crystal & case & theory & remark & base-10 logarithm of the per-site net rate in s⁻¹ at 250 °C, assuming no competing reactions & base-10 logarithm of the per-site net rate in s⁻¹ at 400 °C, assuming no competing reactions & base-10 logarithm of the per-site net rate in s⁻¹ at 550 °C, assuming no competing reactions \\
\hline
a-SiO$_{2}$ slab with 4.1 surface OH per nm² & reaction O-H* + MoCl5 → O-MoCl4* + HCl at a full inhibitor layer of (tert-butyl)(dimethylamino)dimethylsilane (bound by SiMe2(tBu)(NMe2) + H* → SiC6H15* + C2H7N; 2.1 per nm²), supercell area 1.45 nm², p$_{gas}$ = 10 Pa & transition-state theory on optB88-vdW//r²SCAN+rVV10 & not checked against measurements; one patch of a glass that a learned potential made; the slab has a lower form; with estimated vibrations & -6.9 & -5.7 & -4.8 \\